Simulation summary

Q: What does RPBE//r²SCAN+rVV10 give for the reaction 1/2 F2(g) → F(surface) on AlN (101̄0) surface, bare before adsorption, with 4.3 × 10¹⁴ F atoms/cm² adsorbed (simulation cell with a 0.93 nm² cross-section parallel to the surface) (remark: not checked against measurements; a rebuilt layer, which a real surface needn't reach)?
A: The integral reaction energy at this coverage, averaged from zero coverage is -3.88 eV and the coverage-averaged reaction energy, 2.2 nm⁻² → this coverage is -4.24 eV.

Task: estimate the r²SCAN+rVV10 result for substitutional La_Hf defect at the (010) 180° domain wall of Pca2_1 HfO₂ (Pbca-like wall, tetragonal mode reversed, polar layers in registry, charge state -1, defect at (0, 0, 0) in the nonpolar parent cell, one defect per 53 Å² of wall, wall motion with O passing through the cation plane) (remark: not checked against measurements; uncorrected for its images' field, which can attract the wall).
Answer: energy barrier for the DW to step through the point defect, easy direction of motion 0.805 eV, activation energy of the single wall step that crosses the defect, taken in the harder direction 0.903 eV, overall activation energy for the domain wall to cross the defect, easier direction 0.955 eV and overall energy barrier for the domain wall to pass the defect, harder direction 1.037 eV

Task: estimate the rev-vdW-DF2 result for SiBr* on TiSi₂(131) (C54 phase, Si/Ti termination, cell with a < b < c) (remark: this method missed its lab check; some starts fell apart, so it may be short-lived).
Answer: E_f [SiH₄(g)/HBr(g)/H₂(g) reference] -1.55 eV

Task: estimate the HSE06 on r²SCAN geometries result for an Ru atom dissolved interstitially in amorphous Zr₂Al₂O₇ (in charge state +1, EF = (E_VBM + E_CBM)/2, averaged over the most favourable site per cell) (remark: not checked against measurements; a learned potential made the glass; the glass settled further in some cells).
Answer: dissolution energy with respect to a free Ru atom -2.90 eV

Task: estimate the ωB97M-V/SMD//B3LYP-D4 result for the aqueous cleavage of the Hf-O bond of Hf(OH)3-OZr(OH)3 (a cluster model of doped or mixed HfO2) by HCl (microsolvated by 3 additional H2O, c(preassociated etchant) = 1 mol/L, entering ligand first adds to the metal center) (remark: this method missed its lab check; includes the metal's uptake of water; the metal may hold too few waters; forms with a further bridge, which can be much lower, were left out).
Answer: G(reactant complex) − G(separated reactants) at 25 °C -112.2 kJ/mol, Gibbs free energy change at 25 °C from the separated reactants to transition state 1 (Hf-Cl bond-forming step) -90.5 kJ/mol, ΔG(separated reactants → intermediate) at 25 °C, with the bond still intact and a new ligand other than water on the metal -138.2 kJ/mol, relative free energy of TS2 at 25 °C (Hf-O cleavage, separated reactants taken as zero) -56.2 kJ/mol and G_rel of the product complex (25 °C, reference: infinitely separated reactants) -101.8 kJ/mol

Q: What does PBEsol + transition-state theory with r²SCAN vibrations give for Si on Mo's site paired with one Mo vacancy in Mo5Si3 in I4/mcm (remark: the same calculation in r2SCAN missed its lab check on diffusion in compounds; a lower path may exist)?
A: The log10 D_defect (cm²/s) at 300 °C, in-plane (⊥ c) is -36.0.

Task: estimate the HSE06 hybrid DFT result for LiB in P6₃/mmc (structure optimized with r2SCAN) (remark: the lattice has imaginary phonons at 295 K in one or more functionals).
Answer: ballistic conductance per unit area across the (0001) plane 0.725 ×10¹⁵ S/m², ballistic conductance per unit area across the (101̄0) plane 0.202 ×10¹⁵ S/m², ballistic conductance per unit area across the (112̄0) plane 0.205 ×10¹⁵ S/m² and ballistic conductance per unit area across the (101̄1) plane 0.549 ×10¹⁵ S/m²

Q: What does HSE06 on r²SCAN+rVV10 geometries give for wz-GaN with a cation-site Y concentration of 33.3% (film orientation (0001), +3% biaxial strain, single quasi-random Ga₃₂Y₁₆N₄₈ supercell, lowest unconstrained path located for switching 48 formula units) (remark: not checked against measurements)?
A: The barrier height for polarization switching is 44.1 meV per formula unit.

Task: estimate the DFT (PBEsol) result for wurtzite AlN with Mg on 12.5% of the cation sites and Hf on 12.5% of the cation sites (stress-free, one quasi-random Al36Mg6Hf6N48 cell, single domain) (remark: the same calculation in r2SCAN+rVV10 missed its lab check).
Answer: piezoelectric charge constant d33 18.5 pm/V, piezoelectric charge constant d31 -6.6 pm/V, piezoelectric charge constant d15 -2.9 pm/V and d33,f (clamped film, along c) 11.42 pm/V

Task: estimate the r²SCAN+rVV10 result for a surface Ru atom (bonded to 9 Ru, and to N of the adsorbate; 0.1 Å above the adsorbate-free surface's top heavy atom; one of 2 alike) beside the adsorbed product of the step NH2* → NH* + H* (earlier: NH2 is adsorbed alone) on adsorbate-free Ru (0001) facet (adsorbed at a surface density of 0.99 × 10¹⁴ per cm²) (remark: the product may have lower forms).
Answer: d_min(Ru–Ru) 2.59 Å, maximum bond distance r_max(Ru–Ru) 2.86 Å and bond length between surface Ru and adsorbate N 2.00 Å

Q: What does ωB97M-V//ωB97X-D3(BJ) give for the gas-phase dissociation GeMe(NMe2)⁺ → Ge(NMe2) + CH3⁺ (remark: not checked against measurements)?
A: The reaction energy for dissociation at 0 K is 4.60 eV.

Task: estimate the HSE06 hybrid DFT result for the zinc–iron complex (Zn(Si)–Feᵢ) in Si (charge 0, spin 2, about Cs symmetry, nucleus: Zn with 4 Si at 2.29 to 2.48 Å and 1 Fe at 2.41 Å, part of the defect, 2.41 Å from the atom with the most spin) (remark: the isotropic part lacks core polarization).
Answer: a_iso(⁶⁷Zn) -3.90 MHz and ⁶⁷Zn dipolar hyperfine coupling T (A∥ = a_iso + 2T) -0.95 MHz

Q: What does r²SCAN+rVV10//rev-vdW-DF2 give for the reaction Al(iPr-amd)Cl* → Al(iPr-amd)* + Cl* on Al/Co-terminated CoAl(110) (iPr-amd: N,N'-diisopropylacetamidinate) (remark: this method puts whole depositions too far uphill; the program warned about an electronic state; the slab's lower magnetic state isn't used)?
A: The energy of reaction with all species adsorbed separately is -0.20 eV.

Q: What does binary-encounter-Bethe (BEB) theory on Hartree-Fock orbitals with an ωB97M-V threshold give for gaseous ZrClI (name: chloroiodozirconium) (remark: not checked against measurements; its ionization threshold is unsure; Hartree-Fock's electronic state may differ from DFT's)?
A: The σ_max (total electron-impact ionization) is 13.3 Å² and the incident electron energy at maximum ionization cross section is 58 eV.

Q: What does r²SCAN+rVV10 with PBEsol's Born charges and ε∞ give for SrTiO₃ perovskite ((111) film clamped to the lattice of CaRuO3, space group P-1, pseudocubic axes a ≤ b ≤ c, single domain at 0 K and fixed strain) (remark: this method missed its lab check; omits the quantum motion that keeps real SrTiO3 non-polar)?
A: The large-signal out-of-plane permittivity over ±1 MV/cm is 222, the out-of-plane induced polarization at 1 MV/cm is 19.55 μC cm⁻² and the energy-storage density W at 1 MV/cm normal to the film is 7.36 J/cm³.

Q: What does scalar-relativistic CCSD(T) give for an isolated pair of neutral F and Hf atoms (lowest electronic state found, classical scattering by the repulsive part of the potential, by centre-of-mass energy) (remark: not checked against measurements)?
A: The momentum-transfer cross section at 100 eV is 2.89 Å², the momentum-transfer cross section at 300 eV is 1.79 Å², the momentum-transfer cross section at 1000 eV is 0.955 Å² and the momentum-transfer cross section at 3000 eV is 0.471 Å².

Q: What does r²SCAN+rVV10 give for wz-AlN with a cation-site Gd concentration of 33.3% ((0001) film, in-plane biaxial strain -2%, a single quasi-random Al₃₂Gd₁₆N₄₈ configuration) (remark: not checked against measurements)?
A: The unit-cell parameter a is 3.283 Å and the c-axis length is 5.341 Å.

Q: What does HSE06 + transition-state theory with r²SCAN prefactors give for oxygen vacancy in amorphous gallium–zinc oxide (Ga:Zn atomic ratio 5:1) (model 8 (174 atoms/cell)) (remark: a learned potential made the glass; not checked against measurements)?
A: The activation energy of the defect diffusion coefficient, charge +2, 100–400 °C is 1.87 eV and the log10 of the diffusion pre-exponential factor D0 in cm²/s, charge state +2, 100 to 400 °C is -1.3.

Task: estimate the LC-ωPBE-D3(BJ)/SMD//B3LYP-D4 result for Si–N bond cleavage in Si(NHSiH₃)₂F-NHSiH₃ (silicon nitride cluster model) via acid hydrolysis with aqueous H₃O⁺ (3 additional explicit water molecules, 1 M etchant, associative mechanism) (remark: this method missed its lab check).
Answer: Gibbs free energy of the third intermediate (adduct) relative to the separated reactants at 25 °C 6.2 kJ/mol, Gibbs free energy of the fourth transition state (Si-N bond cleavage) relative to the separated reactants at 25 °C 24.4 kJ/mol and G_rel of the product complex (25 °C, reference: infinitely separated reactants) -31.4 kJ/mol

Task: estimate the HSE06-D3(BJ)//r²SCAN+rVV10 result for the reaction O-H* + O-Zr(C5H5)(NMe2)2* → (O)2Zr(C5H5)(NMe2)* + HNMe2 (later ligand exchange; following O-H* + ZrCp(NMe2)3 → O-Zr(C5H5)(NMe2)2* + HNMe2; the grafted Zr is bonded to two O of the surface) on amorphous InGaZnO₄ with 6.9 OH/nm² (cell cross-section 1.16 nm² parallel to the surface) (remark: not checked against measurements; one patch of a glass that a learned potential made).
Answer: E_rxn to the isolated products, best site sampled 0.90 eV

Q: What does r2SCAN meta-GGA give for nitrogen at an interstitial site in α-Al₂O₃ (charge state -1) (remark: such values missed their lab check)?
A: The O 1s initial-state CLS (binding-energy scale, perfect-crystal reference) of one atom at a distance of 1.5 Å from the defect centre is -0.59 eV, the O 1s initial-state CLS (binding-energy scale, perfect-crystal reference) of one atom at a distance of 2.4 Å from the defect centre is -0.46 eV, the O 1s initial-state CLS (binding-energy scale, perfect-crystal reference) of one atom at a distance of 2.5 Å from the defect centre is -0.86 eV, the initial-state O 1s BE shift vs. the perfect crystal (avg. of 2 atoms, 2.6 Å from defect center) is -0.49 eV, the initial-state O 1s ΔBE referenced to the defect-free host (1 atom, distance to defect center 2.7 Å, algebraic minimum over 2 nonequivalent sites at that distance) is -0.50 eV and the initial-state ΔEB(O 1s) w.r.t. perfect crystal (one atom at r = 2.7 Å from defect center, higher-valued of 2 site types at this r) is -0.44 eV.

Q: What does CCSD(T)//ωB97X-D3(BJ) give for the gas-phase dissociative ionization e⁻ + SiMe2(SiMe3) → SiMe(SiMe3)⁺ + CH3 + 2 e⁻ (remark: not checked against measurements)?
A: The thermochemical threshold Eth(0 K) is 9.99 eV.

Q: What does rev-vdW-DF2 give for CH-covered Mo(110) (1.12 nm² of surface per periodic cell)?
A: The work function for an areal density of 14.3 adsorbates per nm² is 4.21 eV and the q_Bader per adsorbate (average, 14.3 nm⁻²) is -0.75 e.

Q: What does HSE06-D3(BJ)//r²SCAN+rVV10 give for the reaction O-H* + (O)2MoCl3* → (O)3MoCl2* + HCl (later ligand exchange; following O-H* + MoCl5 → O-MoCl4* + HCl and then O-H* + O-MoCl4* → (O)2MoCl3* + HCl; the grafted Mo is bonded to two O of the surface) on amorphous SiO₂ with 4.1 OH/nm² (cell cross-section 1.45 nm² parallel to the surface) (remark: r2SCAN+rVV10 missed its lab check on barriers; one patch of a glass that a learned potential made)?
A: The forward activation energy is 1.01 eV, the barrier for the back reaction of the adsorbed products is 0.06 eV and the maximum uphill energy along the full pathway through desorption, from any state to any later one is 1.05 eV.